| Crystal | Method | Shortest interatomic distance to Cu at the equilibrium adsorption site (lowest in energy) [angstrom] | Vertical distance above the outermost atom of the clean surface, at the minimum-energy site [angstrom] | Bader charge at the lowest-energy site [e] | Absolute Hirshfeld spin moment of the adatom at its most stable site [Bohr magnetons] | Relative energy of the hcp site with respect to the fcc site [eV] |
|---|---|---|---|---|---|---|
| V adatom on Cu(111) | r2SCAN+rVV10 | 2.49 | 1.96 | 0.74 | 3.26 | 0.016 |